Simulation summary

DFT-LDA gives CsKPdCl4 (cesium potassium palladium chloride) [Pmmm, orthorhombic] a V/N of 29.3 Å³ per atom.